DFT results

Compound	Method	Spacing [Å]	Change of vacuum level on adding the sheet [eV]
monolayer bismuth oxychloride on a bismuth(011̄2) electrode	r2SCAN+rVV10	3.337	0.252